DFT results

At the r²SCAN+rVV10 level, one CO molecule in amorphous GeSe2 (at one cell's lowest site, centred 3.2 Å from the nearest atom of the undisturbed glass, closest contact C to Se 3.22 Å, at rest) (remark: a learned potential made the glass) shows a highest harmonic frequency of the guest (host atoms fixed) of 2140 cm^-1, a 2nd highest harmonic normal-mode frequency of the gas species with the glass network fixed of 200 cm^-1, a harmonic vibrational frequency of the guest's 3rd highest mode with the glass atoms frozen of 110 cm^-1, a 4th highest guest harmonic frequency in the frozen-host approximation of 90 cm^-1, a 5th highest guest harmonic frequency in the frozen-host approximation of 80 cm^-1 and a 6th highest guest harmonic frequency in the frozen-host approximation of 60 cm^-1.